At the ωB97X-D3(BJ) level, gaseous W(CO)4(NCMe)⁺ (doublet, cation of: (acetonitrile)tetracarbonyltungsten) shows a distance from the W centre to the nearest ligand C atom of 1.994 Å, a longest W–C distance from the central atom to a ligand of 2.073 Å, a distance between the tungsten and nitrogen atoms of 2.159 Å, a C-W-C bond angle (min.) of 88 deg, a widest C–W–C angle of 179 deg and a min ∠C-W-N of 90 deg.
At the ωB97X-D3(BJ) level, gaseous W(CO)5(NCMe) (name: (acetonitrile)pentacarbonyltungsten) shows a distance from the W centre to the nearest ligand C atom of 1.995 Å, a longest W–C distance from the central atom to a ligand of 2.059 Å, a distance between the tungsten and nitrogen atoms of 2.199 Å, a C-W-C bond angle (min.) of 89 deg, a widest C–W–C angle of 179 deg and a min ∠C-W-N of 90 deg.
At the ωB97X-D3(BJ) level, gaseous W(CO)5(CNMe) (name: pentacarbonyl(methyl isocyanide)tungsten) shows a distance from the W centre to the nearest ligand C atom of 2.039 Å, a longest W–C distance from the central atom to a ligand of 2.133 Å, a C-W-C bond angle (min.) of 90 deg and a widest C–W–C angle of 180 deg.
At the PBE0-D3(BJ) level, gaseous WMe5 shows a shortest centre–ligand W–C bond length of 2.078 Å, a d_max(W-C), center to ligand of 2.120 Å, an intrinsic atomic orbital charge on the central W of 1.35 e and a q_Bader(W), central atom of 1.95 e.
At the ωB97X-D3(BJ) level, gaseous WCp(NO) (name: (cyclopentadienyl)(nitrosyl)tungsten) (remark: a ground state's spin is unsure) shows a distance from the W centre to the nearest ligand C atom of 2.261 Å, a longest W–C distance from the central atom to a ligand of 2.413 Å, a distance between the tungsten and nitrogen atoms of 1.787 Å and a Cg–W–N angle (Cg = Cp ring centroid) of 135 deg.
At the ωB97X-D3(BJ) level, gaseous W(CO)3(NH3) (name: amminetricarbonyltungsten) shows a distance from the W centre to the nearest ligand C atom of 1.913 Å, a longest W–C distance from the central atom to a ligand of 1.946 Å, a distance between the tungsten and nitrogen atoms of 2.301 Å, a C-W-C bond angle (min.) of 84 deg, a widest C–W–C angle of 86 deg and a min ∠C-W-N of 112 deg.
At the ωB97X-D3(BJ) level, gaseous WCp(CO)(NO) (name: carbonyl(cyclopentadienyl)(nitrosyl)tungsten) (remark: a ground state's spin is unsure) shows a distance from the W centre to the nearest ligand C atom of 1.972 Å, a longest W–C distance from the central atom to a ligand of 2.403 Å, a distance between the tungsten and nitrogen atoms of 1.790 Å, a C–W–Ct angle (Ct = cyclopentadienyl centroid) of 120 deg, a C–W–N angle of 92 deg and a Cg–W–N angle (Cg = Cp ring centroid) of 127 deg.
At the ωB97X-D3(BJ) level, gaseous WMe6 (name: hexamethyltungsten) shows a distance from the W centre to the nearest ligand C atom of 2.132 Å, a longest W–C distance from the central atom to a ligand of 2.170 Å, a C-W-C bond angle (min.) of 77 deg and a widest C–W–C angle of 136 deg.